According to TPSSh, InGeSbI6 (space group P312) has a calculated smallest direct gap of 1.612 eV.
At the HSE06 level, Fr2CdH4 (space group I4/mmm) shows a calculated smallest direct gap of 2.595 eV.